With rVV10, we obtain for ordered GaSe₀.₇₅S₀.₂₅ in Cm, No. 8 (Cm chemical order, 50% hetero-pairs) an energy relative to the Cm order with 39% unlike pairs of -1.520 meV/atom.